DFT results

Within PBE+D3(BJ), the neutral platinum vacancy (VPt) (site 2 of 4) in ordered PtS0.75Se1.25 (space group No. 156) (36-atom host supercell) is found to have an avg. 1NN radial relaxation around the defect (+ outward, − inward) of 0.095 Å and a max. displacement of host atoms of 0.206 Å. Within PBEsol, the neutral tin vacancy (VSn) in SnHfO4 (space group No. 65) (24-atom host supercell) is found to have an avg. 1NN radial relaxation around the defect (+ outward, − inward) of 0.193 Å and a max. displacement of host atoms of 0.540 Å. The neutral mercury vacancy (VHg) in CdHgAsI (space group No. 160) (28-atom host supercell) was studied in PBE, where its avg. 1NN radial relaxation around the defect (+ outward, − inward) equals 0.213 Å and its max. displacement of host atoms equals 0.241 Å. A neutral germanium antisite on the silicon site (GeSi) (site 3 of 3) in ordered Ge0.7Si0.3 (space group No. 8) (30-atom host supercell) was studied in PBEsol, where its avg. 1NN radial relaxation around the defect (+ outward, − inward) equals 0.040 Å and its max. displacement of host atoms equals 0.042 Å. The neutral tin vacancy (VSn) (site 2 of 3) in ordered Sn0.5Si0.5C (space group No. 156) (36-atom host supercell) was studied in PBEsol, where its avg. 1NN radial relaxation around the defect (+ outward, − inward) equals -0.050 Å. A neutral N vacancy (next to 2 Ge and 2 Si) in GeSi2N4 (space group Imma) (28-atom cell) was studied in PBEsol, where its avg. 1NN radial relaxation around the defect (+ outward, − inward) equals 0.001 Å and its max. displacement of host atoms equals 0.135 Å. Within r2SCAN, the neutral nitrogen vacancy (VN) (site 3 of 4) in Ti2AlN3 (space group No. 2) (36-atom host supercell) is found to have an avg. 1NN radial relaxation around the defect (+ outward, − inward) of 0.059 Å and a max. displacement of host atoms of 0.102 Å. A neutral phosphorus antisite on the gallium site (PGa) (next to 1 Ga and 3 P) in ordered GaP0.75As0.25 (space group No. 166) (32-atom host supercell) was studied in PBE, where its avg. 1NN radial relaxation around the defect (+ outward, − inward) equals -0.001 Å and its max. displacement of host atoms equals 0.076 Å.